r2SCAN gives H at an interstitial site neighboring a Si-on-La substitution in A-La<sub>2</sub>O<sub>3</sub> (charge 0, Cs symmetry, atom: the defect's Si, with 4 O as neighbours) an on-site force constant (stiffest axis, with all other atoms held) of 44.3 eV/Å², an on-site force constant (middle axis, with all other atoms held) of 43.9 eV/Å² and an on-site force constant (softest axis, with all other atoms held) of 33.6 eV/Å².
r2SCAN predicts that a vacancy on the Sc sublattice neighboring a N-on-O substitution in bixbyite O<sub>3</sub>Sc<sub>2</sub> (charge 0, C1 symmetry, atom: the defect's N, with 1 O and 2 Sc as neighbours) has an on-site force constant (stiffest axis, with all other atoms held) of 59.0 eV/Å², an on-site force constant (middle axis, with all other atoms held) of 3.28 eV/Å² and an on-site force constant (softest axis, with all other atoms held) of 2.01 eV/Å².
r2SCAN predicts that a P-on-Te substitution neighboring a P-on-Te substitution in zinc-blende CdTe (charge +2, C1 symmetry, atom: one of the defect's two P, with 1 P and 3 Cd as neighbours) has an on-site force constant (stiffest axis, with all other atoms held) of 11.4 eV/Å², an on-site force constant (middle axis, with all other atoms held) of 10.0 eV/Å² and an on-site force constant (softest axis, with all other atoms held) of 7.58 eV/Å².
r2SCAN gives a vacancy on the Si sublattice neighboring a P-on-Si substitution in zircon (O<sub>4</sub>SiZr) (charge 0, Cs symmetry, atom: the defect's P, with 4 O as neighbours) an on-site force constant (stiffest axis, with all other atoms held) of 71.8 eV/Å², an on-site force constant (middle axis, with all other atoms held) of 60.2 eV/Å² and an on-site force constant (softest axis, with all other atoms held) of 52.9 eV/Å².
r2SCAN gives La on Hf's site next to interstitial H in HfZrO4 (space group Pc) (polar orthorhombic phase, Hf and Zr in alternate (001) planes, charge -2, C1 symmetry, atom: the defect's H, with 1 Zr, 1 Hf, 5 O and 1 La as neighbours) an on-site force constant (stiffest axis, with all other atoms held) of 7.91 eV/Å², an on-site force constant (middle axis, with all other atoms held) of 4.72 eV/Å², an on-site force constant (softest axis, with all other atoms held) of 4.52 eV/Å² and a harmonic zero-point energy with H less that with D of 66 meV.